DFT results

1. β-Si3N4 (0001) with surface densities of 6.0 nm⁻² for NH2 and 6.0 nm⁻² for NH, C atom (in C4H12NSi; bonded to 3 H and C; one of 2 alike) of the adsorbed product of the step N-H* + SiH2(NEt2)2 → N-SiH2(NEt2)* + HNEt2, coverage 0.67 × 10¹⁴ cm⁻²: PBEsol ΔSCF on r2SCAN+rVV10 geometries (remark: its lab check passed, but had no case like this; the product may have lower forms) C 1s binding energy (referenced to the vacuum level of the adsorbate-free surface, calibrated to one measured line) 289.30 eV
2. InGaZnO4 (amorphous), metal with a share of the trapped electrons at interstitial H (charge -1; with two electrons trapped on metals): r2SCAN ΔSCF (remark: not checked against measurements; a learned potential made the glass; without the cell's charged background, about 0.2 eV higher per unit of positive charge; some sites may ionize in a larger cell; some sites include a lasting rearrangement of the glass; most sites are probably less stable than at charge +1) Ga 2p BE shift vs. the defect-free film's Ga mean (average of 18 Ga sites) -0.53 eV, Ga 2p BE shift vs. the defect-free film's Ga mean (lowest of 18 Ga sites) -1.03 eV, Ga 2p chemical shift with respect to the average Ga 2p binding energy in the defect-free film, highest of 18 sites where that atom is gallium -0.14 eV
3. (111) surface of copper with one adatom, reaction Cu* + Hhfac(g) → Cu(hfac)* + 0.5 H2(g) at the added Cu atom (originally bonded to 3 Cu), 1.37 nm² supercell: RPBE//r2SCAN+rVV10 (remark: not checked against measurements) ΔE_rxn for the ligand-uptake step -0.12 eV
4. tin at the coincidence-lattice interface of molybdenum (110) with the oxygen-terminated (0001) face of α-quartz SiO2, 1 solute per 1.19 nm², 17:6 surface unit cell match, twist angle 4.7°, SiO2 strain -0.9% and -4.3%: r²SCAN (remark: not checked against measurements; an idealized interface, with no sites tried inside the SiO2; the partner has distorted; the conductor would break within itself first; the fracture surfaces are metastable; the bare oxygen-rich face may have a lower form) free-surface segregation energy of a solute from a substitutional site in bulk Mo to the Mo fracture surface (negative if bound) -3.96 eV
5. single gas-phase pair of neutral P and Bi atoms, spin-polarized (unrestricted), lowest state found: scalar-relativistic MP2 (remark: unlike r2SCAN's) N_α − N_β at R = 0.6 Å 0.00
6. single gas-phase pair of neutral Ba and La atoms, energies in the center-of-mass system, classical scattering by the repulsive branch of the lowest state identified: scalar-relativistic ωB97M-V (remark: not checked against measurements) momentum transfer cross-section σ_mt at a collision energy of 100 eV 6.76 Å², momentum transfer cross-section σ_mt at a collision energy of 300 eV 4.10 Å², momentum transfer cross-section σ_mt at a collision energy of 1000 eV 2.18 Å², momentum transfer cross-section σ_mt at a collision energy of 3000 eV 1.15 Å²
7. the gas-phase reaction SiMe2(NMe2)2 → SiMe(NMe2)2 + Me: a collision-limit estimate on ωB97M(2)//PBE0-D3(BJ) (remark: not checked against measurements) upper-bound log10 k(p→∞) at 200 °C, with k in s⁻¹ -24.0, upper-bound log10 k(p→∞) at 300 °C, with k in s⁻¹ -16.5, upper-bound log10 k(p→∞) at 400 °C, with k in s⁻¹ -11.2
8. single Cu adatom on W(110) with Mn in a quarter of its top layer: RPBE (remark: the same calculation in r2SCAN+rVV10 missed its lab check on metal adatoms; the added element's arrangement is assumed) ΔE_ads from the free atom (negative = exothermic) -3.092 eV
9. the aqueous cleavage of the Si-H bond of Si(GeH3)2F-H (a cluster model of SiGe) by HF2⁻, 3 further explicit waters, etchant at 1 mol/L, associative path: ωB97M-V/SMD//B3LYP-D4 (remark: this method missed its lab check; the change with temperature is unreliable; B3LYP-D4 and ωB97M-V disagree, so the saddle may be misplaced) ΔG‡ at 80 °C (maximum rise in G from the reactants or any prior minimum) 69.6 kJ/mol, log₁₀(k_TST/s⁻¹) per bond (80 °C, [etchant] = 1 M) 2.6
10. wurtzite GaN, 180° domain wall, (10-10) wall plane, IDB* zigzag inversion domain boundary, -1% biaxial strain perpendicular to the c axis: r2SCAN+rVV10 (remark: not checked against measurements; small changes of the gap are unreliable) computed band gap (of a single domain, on the supercell's k-mesh) 2.41 eV, computed band gap (with the walls, on the supercell's k-mesh) 2.47 eV, ΔE_v (relative to single domain) -0.02 eV, conduction band edge energy referenced to the single-domain conduction band edge 0.04 eV
11. Sn(NMe2)4 adsorbed on Ge(100)-(2×1), with one Cl on each dimer atom, coverage 0.78 per nm², reacted: split into SnC6H18N3Cl (with Cl from the surface, unbound) and C2H6N (on Ge), 1 Sn-N bond opened: r2SCAN+rVV10 (remark: not checked against measurements; other products may be lower) reactive adsorption energy from the gas (negative if exothermic) -1.25 eV
12. O-covered Ru(10-10) at a coverage of 8.7 O atoms/nm², starting from the clean surface, 0.92 nm² supercell: rev-vdW-DF2//r2SCAN+rVV10 (remark: r2SCAN+rVV10 missed its lab check on level shifts; r2SCAN+rVV10's magnetism here may be an artefact) vacuum level relative to the Fermi level 6.25 eV, work function change relative to the unmodified surface 1.23 eV